Formula, Case, Theory, Remark, Shortest bond length Si-O [Å], Longest bond length Si-O [Å], Bond length Si-C (to the adsorbate) [Å]
dehydrated amorphous SiO₂ surface exposing strained silicon atoms and bearing 1.4 free OH groups per square nanometer, "surface Si atom (bonded to 3 O, and to C of the adsorbate; 1.2 Å below the adsorbate-free surface's top heavy atom) beside reacted 3-hexyne (inserted into a surface Si-O bond), θ = 0.69 nm⁻²", r2SCAN+rVV10, "one small patch, and a learned potential made the glass; the surface is metastable, as it has a lower form; other products may be lower", 1.64, 1.67, 1.82